Calculated properties

Compound	Case	Theory	Remark	Result
ZnEt2 adsorbed on β-Si3N4(0001) with 6.0 F and 6.0 NH per nm²	coverage 0.67 per nm², intact	rev-vdW-DF2//r²SCAN+rVV10	not checked against measurements	adsorption energy, negative when adsorption is favourable -0.43 eV
HF on Mo/N-terminated β-Mo2N(001)	-	RPBE//rev-vdW-DF2	the same calculation in rev-vdW-DF2 missed its lab check	surface binding energy of the adsorbate, Eb (negative if bound) -0.15 eV
Ge(OMe)4 adsorbed on hydroxylated α-Al2O3(0001), with 15.3 bridging OH per nm²	molecular adsorbate, areal density 0.73 nm⁻²	r²SCAN+rVV10	not checked against measurements	adsorption energy, negative when adsorption is favourable -1.01 eV
MeOH adsorbed on bare monoclinic ZrO2(-111)	molecular adsorbate, areal density 0.75 nm⁻²	RPA@PBEsol//r²SCAN+rVV10	not checked against measurements	adsorption energy, negative when adsorption is favourable -1.24 eV